Computed values

r2SCAN+SOC gives Mg2Al4Si5O18 (P1) an E_g (r2SCAN+SOC) of 5.18 eV. r²SCAN gives Sc2Ir5GaSi2 (scandium iridium gallium silicide) (P4/mbm) a principal component of the electric field gradient at the scandium site of 2.56 ×10²¹ V/m², an asymmetry parameter of the electric field gradient at Sc of 0.24, a Sc NQCC (absolute value) of 13.6 MHz, a max. NQR freq. (Sc) of 2.90 MHz, a principal component of the electric field gradient at the gallium site of 0.70 ×10²¹ V/m² and an asymmetry parameter of the electric field gradient at Ga of 0.00. r2SCAN+rVV10 predicts that Pu2Tl2TeSe6 (C2/m) has a formation energy of -0.97 eV atom⁻¹. r2SCAN+U predicts that MnSb2O6Te (C2/c) has an average Bader charge of Mn of 1.55 e, an average Bader charge of Sb of 1.94 e, an average Bader charge of O of -1.29 e and an average Bader charge of Te of 2.33 e.